## niccolite (nickel monoarsenide)
LDA results
formation energy: -0.2 eV/atom
experiment: formation enthalpy = -72 kJ/mol, or -0.373 eV/atom (hexagonal, 298 K)

## NaLaFeTaO6 (F-43m)
PBEsol results
remark: doubtful
formation energy: -2.5 eV/atom

## VNb2WC4 (Pmm2)
SCAN results
remark: doubtful: it includes the strain energy of another functional's geometry
formation energy: -0.1 eV/atom

## Al5Sb3Bi2 (R3m)
PET-OMat-S (machine-learned potential) results
formation energy: 0.0 eV/atom

## Mo3InS3 (P63/m)
r2SCAN results
formation energy: -0.6 eV/atom

## CsCl-type CaPd (Pm-3m)
SevenNet-l3i5 (machine-learned potential) results
formation energy: -0.7 eV/atom

## ZnSn5Se6 (Cmm2)
LDA results
formation energy: -0.3 eV/atom

## TaNbW2 (C2/m), C2/m-type order, 44% pairs of dissimilar atoms
PET-MAD-S 1.6 (machine-learned potential) results
formation energy: -0.1 eV/atom

## HfZrS4 (P1)
PET-OMat-S+D3(BJ) (machine-learned potential) results
formation energy: -1.7 eV/atom

## RuAg (P4/mmm)
PBEsol results
formation energy: 0.7 eV/atom

## FeSe (Fm-3m)
rev-vdW-DF2 results
remark: not the ground state
formation energy: 0.1 eV/atom
experiment: FeSe (P4/nmm): formation enthalpy = -75.3 kJ/mol, or -0.39 eV/atom (298 K)

## GeCSi2O8 (C2)
r2SCAN results
formation energy: -2.2 eV/atom